Compound	Space group	experiment	Theory	Result
KLiTeCl6	P312	-	r²SCAN shifted to the HSE06 gap + SOC	n(E ⊥ c) at 589 nm 2.08; c-axis refractive index at 589 nm 2.05
ordered Sr0.5Ca0.5ClF	P4/nmm	-	r²SCAN shifted to the HSE06 gap	n(E ⊥ c) at 589 nm 1.71; c-axis refractive index at 589 nm 1.69
CsCoMo2O8	C2/m	-	r²SCAN+U shifted to the HSE06 gap	refractive index at 589 nm at 14° to the c axis 1.98; 589 nm refractive index along an indicatrix axis inclined at 23° to a 2.00; n(589 nm) at 12° from the b axis 2.00
Hg9(AsO4)4	R3c	-	r²SCAN shifted to the HSE06 gap	n(E ⊥ c) at 589 nm 2.31; c-axis refractive index at 589 nm 2.52
RbTlCdSe2	C2/m	-	r²SCAN+rVV10 shifted to the HSE06 gap	refractive index (589 nm, nearly ⊥ bc plane) 2.56; real part of the refractive index for E ∥ b at 589 nm 2.65; refractive index at 589 nm at 4° to the c axis 2.76
Al2O3	R3m	Al2O3 (R-3c): refractive index 1.763 (single crystal, at 694 nm, in the basal plane, 300 K); Al2O3 (hexagonal-rhombohedral, R-3c): refractive index 1.76 (ceramic, along c)	r²SCAN shifted to the HSE06 gap	n(E ⊥ c) at 589 nm 1.74; c-axis refractive index at 589 nm 1.69
Cs2TmLuS4	P-3m1	-	r²SCAN+rVV10 shifted to the HSE06 gap	n(E ⊥ c) at 589 nm 2.30; c-axis refractive index at 589 nm 2.25
NdMn2O5	Pbam	-	r²SCAN+U shifted to the HSE06 gap	refractive index along the a axis at 589 nm 2.24; real part of the refractive index for E ∥ b at 589 nm 2.40; c-axis refractive index at 589 nm 2.42
Rb3SrCa2Cl9	P-3m1	-	r²SCAN+rVV10 shifted to the HSE06 gap	n(E ⊥ c) at 589 nm 1.62; c-axis refractive index at 589 nm 1.63
Na3TcCl7	Cm	-	r²SCAN+rVV10 shifted to the HSE06 gap	refractive index at 589 nm at 24° to the c axis 1.81; real part of the refractive index for E ∥ b at 589 nm 1.83; 589 nm refractive index along an indicatrix axis inclined at 29° to a 1.83
Sr3In2O6	I4/mmm	-	r²SCAN shifted to the HSE06 gap	n(E ⊥ c) at 589 nm 1.99; c-axis refractive index at 589 nm 1.94
Mn2CrNpO8	Cmm2	-	r²SCAN+U shifted to the HSE06 gap	refractive index along the a axis at 589 nm 2.90; real part of the refractive index for E ∥ b at 589 nm 2.73; c-axis refractive index at 589 nm 2.46
Na2HfTe3	C2/m	-	r²SCAN+rVV10 shifted to the HSE06 gap	principal refractive index at 589 nm (axis nearly normal to the ab plane) 3.56; real part of the refractive index for E ∥ b at 589 nm 4.51; 589 nm refractive index along an indicatrix axis inclined at 3° to a 4.62
BaFe2(PO4)2	P1	-	r²SCAN+U shifted to the HSE06 gap	principal refractive index at 589 nm (axis nearly normal to the ab plane) 1.78; RI (λ = 589 nm, close to the ac-plane normal) 1.80; 589 nm refractive index along an indicatrix axis inclined at 3° to a 1.83
SrCaU2O8	R-3m	-	r²SCAN shifted to the HSE06 gap	n(E ⊥ c) at 589 nm 2.39; c-axis refractive index at 589 nm 2.30
C8H9NO	P-1	-	r²SCAN+rVV10 shifted to the HSE06 gap	refractive index at 589 nm at 39° to the c axis 1.52; 589 nm refractive index along an indicatrix axis inclined at 5° to a 1.83; n(589 nm) at 31° from the b axis 2.08